GaAlP₂ (P3m1, #156), at 1.5 GPa; GGA-PBE; effective mass of electrons: 0.29 m0
VNBr (Cmmm, #65); PET-OMat-S (machine-learned potential); V/N: 15.2 A^3/atom
Rb2O6IBr (R3m), +1% biaxial strain in the (10-10) plane; r²SCAN; calculated band gap: 3.84 eV
t-HfO₂, -2% uniaxial strain parallel to [001]; GGA-PBEsol; a: 3.573 angstrom; cell length c: 5.042 angstrom; calculated density: 10.86 g/cm3; average nearest-neighbour interatomic distance: 2.076 angstrom; shortest Hf nearest-neighbour distance: 2.076 angstrom; distance from hafnium to the furthest atom in its first coordination sphere: 2.076 angstrom; vs experimental value: unstrained HfO2 (phase not stated): density = 10.2 g/cm³